We ran r2SCAN+rVV10 on the band of the antisymmetric Si-Cl stretch of Cl bonded to Si (mixed with the motion of the slab's own bonds; the higher in wavenumber of 2 such; one mode per cell) at the reacting site after the step O-H* + SiCl4 → O-SiCl3* + HCl on amorphous SiO2 with a surface OH density of 4.1 nm⁻² (cell covering 1.5 square nanometres) (remark: one small patch, and a learned potential made the glass; the product may have lower forms) and found that its ⟨d⟩ of the stretching bonds is 2.014 Å and its longitudinal interatomic force constant (Cartesian IFC) of the bond is 16.9 eV/Å².
We ran DFT-PBEsol on the band of the Si-C stretch of CH3 bonded to Si (mixed with the wag of SiH2 bonded to C and Ge; one mode per cell) at the reacting site after the step SiH3CH3(g) → SiH2CH3* + H* (at the two atoms of one dimer (bare Si and bare Ge)) on clean Si(001)-(2×1) surface (cell covering 2.4 square nanometres) (remark: the product may have lower forms) and found that its ⟨d⟩ of the stretching bonds is 1.872 Å.